Computed values

With DFT (r2SCAN), we obtain for Sr2Pd4Zn5 (space group Fmmm) a formation energy from the elements of -0.56 eV atom⁻¹.

Calculations on L11 PdAg (space group R-3m) with DFT (r2SCAN) yield a formation energy from the elements of -0.08 eV atom⁻¹.

With hybrid DFT (HSE06), we obtain for InGaSeS (space group P-3m1) a formation energy from the elements of -0.66 eV atom⁻¹.

With DFT (r2SCAN), we obtain for MnRhSi (space group Pnma) a formation energy from the elements of -0.72 eV atom⁻¹.